Computed values

formula	symmetry	system	theory	result
orthorhombic YTaN₂O	Pmc2₁	-	HSE06	D_calc 8.045 g/cm^3; mean distance to the closest neighbouring atom 2.022 Å; lattice parameter along the a axis 3.656 Å; unit-cell edge length b 6.135 Å; c lattice constant 5.777 Å; avg. distance from Ta to its 5 NNs 1.997 Å
tetragonal SrMg₂PtGe	I4mm	neutral germanium vacancy (VGe), 25-atom supercell, referenced to the pure elements	r²SCAN	ΔEf 1.58 eV
tetragonal ordered CdS₀.₅Te₀.₅	I4̄2d	-	SevenNet-l3i5 (machine-learned potential)	compression modulus 43 GPa
MgSc2Ni	P4/mmm	Ag substituting for Mg, 1 in 8	r2SCAN+SOC	near-Fermi-level density of states (DOS, window half-width ≈ 0.4 eV) 0.715 states/eV per atom